Crystal & Space group & Functional & Energy separation to the next valence band of the same spin [eV] \\
\hline
MnMoF6 & P-1 & r²SCAN+U & 0.11 \\